First-principles data

[r2SCAN meta-GGA] In4GaP2As3 [C2], Cd substituting for In (next to 3 As and 1 P), 1 in 12: lattice constant a = 13.22 Å, lattice constant b = 5.910 Å, lattice constant c = 9.400 Å, mean distance from the doped site to its 4 nearest neighbours = 2.610 Å, change in volume per atom = -0.161 %
[GGA-PBEsol] Ni3Fe [R-3m], (11-20)-oriented surface, 7.4 Å film: work function = 4.45 eV
[DFT-LDA] ScZr3N [Pm-3m]: density of states within about 0.4 eV of the Fermi level = 0.933 states/eV per atom
[PET-OMat-S (machine-learned potential)] Mg3ZnAl [C2/m]: volume = 20.3 Å³/atom
[HSE06 hybrid DFT] Cd2Zn3Se5 [R3m], (11-20) surface, 4.1 Å film: ionization energy = 6.41 eV
[DD-r2SCANH] ordered InTe0.375Se0.375S0.25 [Pm], neutral point defect S_{In} (site 8 of 8), 32-atom cell (remark: doubtful): calculated widest gap near the Fermi level = 0.773 eV
[r2SCAN meta-GGA] MgPb2S2Se [P3m1]: lattice constant a = 4.081 Å, lattice constant c = 10.22 Å
[WC] RbHgBr3 [C2/m], (0 0 1)-oriented surface, 10.2 Å film: electron affinity = 3.84 eV
[N12] LaPtAs [P-6m2], (11-20)-oriented surface, 4.3 Å film: work function = 3.22 eV
[GGA-PBEsol] ScFeSi [P4/nmm], (1 0 0)-oriented surface, 7.8 Å film: net moment = 0.19 μB/atom
[PBEsol+D3] HgSbP [P3m1], (11-20)-oriented surface, 3.8 Å film (remark: doubtful: it includes the strain energy of another functional's geometry): surface energy = 0.60 J/m2
[vdW-DF] strontium orthostannate [Cmce], point defect Lu_{Sr}, 1 in 8 (remark: doubtful: it includes the strain energy of another functional's geometry): substitution energy = -0.15 eV
[HSE06 hybrid DFT] Sb4CuNiC2S4 [Cm]: calculated band gap = 0.00 eV
[SevenNet-l3i5 (machine-learned potential)] W6Mo [I4/mmm]: lowest optical phonon at the zone centre (negative if imaginary) = 58.50 cm⁻¹
[HSE06 hybrid DFT] ordered Mo0.5W2.5FeS4 [P1] (remark: doubtful: the cells may be in different spin or electronic states, so their differences needn't come from the stated change): largest spin moment on one atom = 3.559 μB
[GGA-PBEsol] Ti2RuRh [Fm-3m], neutral point defect V_{Ti}, 32-atom cell (remark: doubtful): density of states within about 0.4 eV of the Fermi level = 0.795 states/eV per atom
[PET-OMAD-S (machine-learned potential)] RhPt2Zn4 [I4/mmm], neutral point defect Rh_{Zn}, 28-atom cell, from the pure elements (remark: doubtful: it relaxed to a cell whose proportions differ from the given one's by over 8%): defect formation energy = 1.93 eV
[LDA+U] Sc2ZnO4 [R3m], Al substituting for Sc (4-fold site), 1 in 8: calculated widest gap near the Fermi level = 3.184 eV, calculated gap between filled and empty levels = 3.184 eV
[optB86b-vdW] InSbS [C2/m], ultrathin sheet, 2 layers: electron affinity = 3.96 eV
[PET-OMat-S (machine-learned potential)] BaYIn2 [P4/mmm]: elastic constant C11 = 35.90 GPa, elastic constant C12 = 36.96 GPa, elastic constant C13 = 25.71 GPa, elastic constant C33 = 56.69 GPa, elastic constant C44 = 27.40 GPa
[HSE06 hybrid DFT] ScPdSi [Pnma], (001) surface, 14.9 Å film: density of states within about 0.2 eV of the Fermi level = 0.527 states/eV per atom
[MACE-MPA-0 (machine-learned potential)] Tl2AlF5 [Cmcm], point defect In_{Tl}, 1 in 8 (remark: doubtful): substitution energy = 0.43 eV
[HSE06 hybrid DFT] Zr2TiMo3N6 [P312], neutral point defect Ti_{Mo} (site 1 of 3), 36-atom cell: density of states within about 0.4 eV of the Fermi level = 0.244 states/eV per atom
[r2SCAN meta-GGA] RaPo [Fm-3m], (0 0 1)-oriented surface, 14.6 Å film: surface energy = 0.26 J/m2